Cu3SbTe3Se [Cm] by DFT-PBEsol -> density 6.207 g/cm³, mean distance to the nearest neighbour 2.471 Å, lattice constant a 8.402 Å, lattice constant b 8.384 Å, lattice constant c 7.215 Å, β of the conventional cell 125.4 °
Ru6Ge2Si [P-62m] by PBEsol+DMFT -> largest lasting moment of a d shell in the paramagnet 0.212 μB, largest instantaneous moment of a d shell 1.552 μB, mass enhancement of the quasiparticles 1.249